First-principles data

Ag$_2$Hf$_2$NbO$_{10}$P (No. 5) / GGA-PBEsol / maximum phonon frequency at Γ (simulation cell): 1009 cm-1
CuAlCl4 (C2) / r²SCAN / maximum phonon frequency at Γ (simulation cell): 499.0 cm-1
ordered CdTe$_{0.75}$Se$_{0.25}$ (No. 215) / GGA-PBEsol / maximum phonon frequency at Γ (simulation cell): 165.9 cm-1 / excess enthalpy over a mechanical mixture of F$\bar{4}$3m CdTe and F$\bar{4}$3m CdSe: 9.787 meV per atom
In$_2$Sc$_3$Te$_6$Tl (No. 12) / DFT-LDA / maximum phonon frequency at Γ (simulation cell): 245.3 cm-1
K2Ca2IBr5 (P1) / HSE / maximum phonon frequency at Γ (simulation cell): 208.3 cm-1 / excess enthalpy over a mechanical mixture of R$\bar{3}$ KCaBr$_3$ and R$\bar{3}$ KCaI$_3$: 3.411 meV per atom
c-silicon / r²SCAN / maximum phonon frequency at Γ (simulation cell): 518.1 cm-1
ordered BaTe$_{0.25}$S$_{0.75}$ (No. 221) / GGA-PBEsol / maximum phonon frequency at Γ (simulation cell): 153.0 cm-1 / excess enthalpy over a mechanical mixture of Fm$\bar{3}$m BaTe and Fm$\bar{3}$m BaS: 74.66 meV per atom
Br$_4$Cs$_2$F$_2$KMo (No. 139) / HSEsol / maximum phonon frequency at Γ (simulation cell): 508.3 cm-1 / max. atomic spin moment m$_s$: 1.839 μB
BiIn$_2$O$_6$Sb (No. 31) / r²SCAN / maximum phonon frequency at Γ (simulation cell): 570.6 cm-1 / excess enthalpy over a mechanical mixture of Pnma BiInO$_3$ and Pnma SbInO$_3$: 7.864 meV per atom
LaAlS2 (Pm) / r²SCAN / maximum phonon frequency at Γ (simulation cell): 404.5 cm-1
AuCa$_2$Sb (No. 139) / HSE / maximum phonon frequency at Γ (simulation cell): 229.4 cm-1
AsFe$_2$PTe$_2$ (No. 2) / HSE / maximum phonon frequency at Γ (simulation cell): 422.3 cm-1 / excess enthalpy over a mechanical mixture of P21/c FePTe and P21/c FeAsTe: 8.339 meV per atom
Sr6GeO8 (Fm-3m) / GGA-PBEsol / maximum phonon frequency at Γ (simulation cell): 479.8 cm-1 / VRH Poisson's ratio: 0.251 / speed of sound (longitudinal, polycrystalline): 5.950 km s⁻¹ / polycrystalline transverse sound velocity: 3.430 km s⁻¹ / elastic Debye temperature θ$_D$: 445.5 K
AuNbTiZr (No. 35) / PET-OMat-S (machine-learned potential) / maximum phonon frequency at Γ (simulation cell): 244.5 cm-1
Al$_2$As$_3$GaInP (No. 6) / GGA-PBEsol / maximum phonon frequency at Γ (simulation cell): 415.1 cm-1 / excess enthalpy over a mechanical mixture of Pmm2 GaAl$_3$PAs$_3$ and Pmm2 GaIn$_3$PAs$_3$: 5.431 meV per atom
tungsten diselenide (No. 136) / PET-OMat-S (machine-learned potential) / maximum phonon frequency at Γ (simulation cell): 283.1 cm-1